First-principles data

| Formula | Case | Method | Remark | O K-edge absorption onset shift relative to the same atom without the defect [eV] | E_centroid(with defect) − E_centroid(without defect) for the same atom's O K-edge absorption [eV] |
|---|---|---|---|---|---|
| amorphous mixed oxide of indium, gallium and zinc in the atomic proportions 1:1:4 | O atom (of a hydroxyl; neighbours Zn at 2.07 Å (which has 4 O), In at 2.22 Å (5 O); H at 0.998 Å; 1.0 Å from the defect) at interstitial H (charge +1; as a hydroxyl; nearest metals Zn at 2.5 Å, In at 2.6 Å, Ga at 2.7 Å, In at 2.8 Å and Zn at 2.9 Å) | r2SCAN with a full core hole | such values missed their lab check; a learned potential made the glass | 1.24 | 0.69 |
| amorphous mixed oxide of indium, gallium and zinc in the atomic proportions 4:2:3 | O atom (of a hydroxyl; neighbours Zn at 2.00 Å (which has 4 O), In at 2.13 Å (6 O), In at 2.22 Å (6 O); H at 1.026 Å; 1.03 Å from the defect) at interstitial H (charge +1; as a hydroxyl; nearest metals Zn at 2.2 Å, Zn at 2.6 Å, In at 2.6 Å, In at 2.7 Å and In at 2.8 Å) | LAK with a full core hole on r2SCAN geometries | such values missed their lab check; a learned potential made the glass | 2.05 | 1.33 |
| a-InGaO (In:Ga = 3:1) | O atom (neighbours Ga at 1.91 Å (which has 5 O), In at 2.09 Å (5 O), In at 2.35 Å (6 O), In at 2.40 Å (6 O); 2.88 Å from the defect) at an O vacancy (charge +2; the missing O was bonded to 2 In and 1 Ga; nearest metals In at 2.1 Å, Ga at 2.4 Å, In at 2.8 Å, In at 3.1 Å and In at 3.5 Å) | r2SCAN with a full core hole | such values missed their lab check; a learned potential made the glass; includes a lasting rearrangement of the glass | 0.09 | -0.43 |
| glassy InGaZnO₄ | O atom (neighbours Ga at 1.86 Å (which has 4 O), Ga at 1.88 Å (4 O), In at 2.20 Å (5 O); 2.41 Å from the defect) at an O vacancy (charge +2; the missing O was bonded to 2 Ga and 1 Zn; nearest metals Ga at 1.6 Å, Zn at 1.9 Å, Zn at 2.5 Å, Ga at 2.8 Å and Zn at 3.1 Å) | r2SCAN with half a core hole | such values missed their lab check; a learned potential made the glass; includes a lasting rearrangement of the glass | 0.95 | 0.45 |
| glassy In₂O₃ | O atom (of a hydroxyl; neighbours In at 2.27 Å (which has 6 O), In at 2.33 Å (6 O); H at 0.978 Å; 0.98 Å from the defect) at interstitial H (charge +1; as a hydroxyl; nearest metals In at 2.6 Å, In at 2.8 Å, In at 2.9 Å, In at 3.2 Å and In at 3.3 Å) | LAK with a full core hole on r2SCAN geometries | such values missed their lab check; a learned potential made the glass | 2.31 | 0.59 |
| amorphous mixed oxide of indium, gallium and zinc in the atomic proportions 2:1:2 | O atom (neighbours Zn at 2.03 Å (which has 4 O), In at 2.09 Å (5 O), In at 2.12 Å (5 O), In at 2.34 Å (6 O); 2.43 Å from the defect) at an O vacancy (charge +2; the missing O was bonded to 2 In and 2 Zn; nearest metals In at 2.4 Å, Zn at 2.7 Å, In at 2.8 Å, Zn at 3.2 Å and In at 3.6 Å) | r2SCAN with a full core hole | such values missed their lab check; a learned potential made the glass; includes a lasting rearrangement of the glass | -0.32 | 0.03 |
| amorphous In-Ga oxide (In:Ga = 1:1) | O atom (neighbours In at 2.04 Å (which has 6 O), In at 2.14 Å (5 O), In at 2.15 Å (7 O); 3.4 Å from the defect) at an O vacancy (charge 0; the missing O was bonded to 1 In and 2 Ga; nearest metals Ga at 1.4 Å, Ga at 1.6 Å, In at 2.6 Å, In at 3.8 Å and In at 3.9 Å) | r2SCAN with half a core hole | such values missed their lab check; a learned potential made the glass | -0.45 | 0.24 |
| amorphous mixed oxide of indium, gallium and zinc in the atomic proportions 3:1:2 | O atom (neighbours Ga at 1.83 Å (which has 4 O), Zn at 1.98 Å (4 O), In at 2.16 Å (5 O), In at 2.57 Å (5 O); 3.87 Å from the defect) at an O vacancy (charge +2; the missing O was bonded to 3 In and 1 Zn; nearest metals Zn at 1.9 Å, In at 2.3 Å, In at 2.4 Å, In at 2.6 Å and In at 3.4 Å) | r2SCAN with a full core hole | such values missed their lab check; a learned potential made the glass; includes a lasting rearrangement of the glass | -0.25 | 0.05 |